Computed values

| Crystal | Space group | Case | Method | d_min(Mo–Mo) at peak stress (neighbor pairs of the unstrained lattice) [Å] | max. Mo-Mo interatomic distance at max. stress (zero-strain neighbor list) [Å] |
|---|---|---|---|---|---|
| Mo (molybdenum) | Im3̄m | (112)[1̄1̄1] shear with a fixed superimposed hydrostatic pressure of 8 GPa, other stresses relaxed to their hydrostatic values, stress and strain in excess of the hydrostatic preload | r2SCAN | 2.6 | 3.38 |